Calculated properties

Crystal  System  Method  Remark  Hf 4f7/2 binding energy (referenced to the vacuum level of the adsorbate-free surface, calibrated to one measured line) [eV]
bare monoclinic HfO2(001)  surface Hf atom (bonded to 5 O, and to F of the adsorbate; 0.9 Å below the adsorbate-free surface's top heavy atom) beside intact adsorbed SF6, coverage 0.95 per nm²  r²SCAN ΔSCF on r²SCAN+rVV10 geometries  its lab check passed, but had no case like this; the surface is metastable, as it has a lower form; its calibration, in a metal, may not carry over; less sure for a transition metal in a compound  22.22